Computed values

| Compound | Space group | System | Theory | Formation energy from the elements [eV per atom] | experiment |
|---|---|---|---|---|---|
| VZn | Cmme | spin-paired calculation | DFT-r2SCAN | 0.0 | - |
| Ni₃Pt₇B | Cmcm | - | DFT-r2SCAN | -0.1 | - |
| Ni₁₆TlAl₁₀P₂ | P4/mmm | - | DFT-r2SCAN | -0.5 | - |
| Hg₄Zr₁₁N₁₀ | R3̄m | - | DFT-r2SCAN | -1.6 | - |
| KPb2BiSe2S2 | R-3m | - | DFT-r2SCAN | -0.8 | - |
| BeSnF6 | R-3 | - | DFT-r2SCAN | -2.9 | - |
| actinium phosphide | Fm3̄m | - | DFT-r2SCAN | -1.8 | - |
| antimony trisulfide | R3̄m | - | HSE06+D3 | -0.2 | Sb2S3 (Pnma): formation enthalpy -36 kcal/mol, or -0.312 eV/atom (298 K) |
| iron(III) tellurite | Pnma | - | DFT-r2SCAN | -1.3 | - |
| barium metasilicate | P6₃/mmc | - | DFT-r2SCAN | -3.1 | BaSiO3 (P212121): formation enthalpy -388.7 kcal/mol, or -3.371 eV/atom (298 K) |
| Cs2LuYSi2S8 | P1 | - | DFT-r2SCAN | -1.6 | - |
| ZnAu2O4 | I41/amd | - | DFT-r2SCAN | -0.5 | - |
| YPa₃Pt₄ | P1̄ | - | DFT-r2SCAN | -1.1 | - |
| Sr₃Ca₂As₃ | P6₃/mcm | - | r²SCAN+rVV10 | -1.3 | - |
| MoSi₁₄PN₃₂ | P1 | - | DFT-r2SCAN | -0.5 | - |
| Li8ZnBe7O12 | P1 | - | DFT-r2SCAN | -2.4 | - |